Computed values

the aqueous oxidation of the Si-Sn bond of SiF3-SnH3 (a cluster model of SiGeSn) by HO2⁻, 3 further explicit waters, etchant at 1 mol/L, multistep oxidation
functional: ωB97M-V/SMD//B3LYP-D4
remark: this method missed its lab check
Gibbs energy of the seventh transition state relative to the separated reactants (Sn-O forms, Si-Sn breaks, O-O breaks and 3 H transfers, 25 °C): -19.7 kJ/mol